Computed values

compound & case & method & minimum Mn-Si distance from the solute [Å] & QTAIM charge of the Mn solute [e] & m$_{Hirshfeld}$ of the Mn solute [μB] & Voronoi cell volume of the Mn solute [Å3] \\
\hline
Mn substituted for Ni at the Σ3 (111)[1$\bar{1}$0] STGB in cubic fluorite-type NiSi$_{2}$ & site of lowest segregation energy, one solute atom per 0.88 nm² & r²SCAN & 2.40 & 0.13 & 2.46 & 14.8 \\